Computed values

DFT (PBEsol) predicts that Li2PbPAs in P4mm has a density of states within about 0.2 eV of the Fermi level of 0.396 states/eV per atom. vdW-DF-cx gives corundum-type V2O3 (ε_[1-100] = +2%, uniaxial) a density of states within about 0.2 eV of the Fermi level of 0.974 states/eV per atom and a largest spin moment on one atom of 1.240 μB. When unstrained V2O3 (R-3c) is measured, the ordered moment is 1.2 μB (for V). DFT (PBEsol) predicts that CoCu2Al6 in P-3m1 has a density of states within about 0.2 eV of the Fermi level of 0.389 states/eV per atom. DFT-LDA predicts that Mn2AsP2 in P63/mmc (on the lattice of Mn2SbP2) has a density of states within about 0.2 eV of the Fermi level of 0.681 states/eV per atom, a spin polarisation near the Fermi level of -33.10 % and a largest spin moment on one atom of 2.589 μB.